DFT results

Calculations on BaSiSb2O8 [C2/m] with mBJ yield a m_e* of 0.63 m_e.